Simulation summary

compound & symmetry & case & method & result \\
\hline
Ag2In intermetallic & No. 187 & neutral V_{Ag} (site 3 of 4), 48-atom host supercell & r2SCAN meta-GGA & mean outward shift of the defect site's first shell of neighbours -0.035 Å; largest shift of a host atom 0.075 Å \\
InSb2Se & No. 2 & (010) surface plane, slab thickness = 14.0 Å & DFT (PBEsol) & electron affinity 4.1 eV \\
SrHN & No. 107 & - & r²SCAN+SOC & energy of formation -0.8 eV per atom \\
Ca6SeTe5 & No. 12 & I_{Te} (site 1 of 3), on 1 of 20 sublattice sites & HSE06 hybrid DFT & calculated widest gap near the Fermi level 2.410 eV; calculated gap between filled and empty levels 0.000 eV \\
Ga2PAs & - & (0001) surface slab, slab thickness of about 13 Å & N12-SX & work function 4.0 eV \\
Ag8InGaSn2Sb4 & No. 42 & - & DFT (PBEsol) & density of states within about 0.4 eV of the Fermi level 0.341 states/eV per atom \\
CdZn4SSe4 & No. 119 & neutral S_{i}, 30-atom host supercell & HSE06 hybrid DFT & calculated widest gap near the Fermi level 2.008 eV; calculated gap between filled and empty levels 2.008 eV \\
MgMn2P2O8F2 & No. 1 & neutral V_{Mn} (site 2 of 2), 30-atom host supercell & HSE06 hybrid DFT & mean outward shift of the defect site's first shell of neighbours 0.177 Å; largest shift of a host atom 1.370 Å \\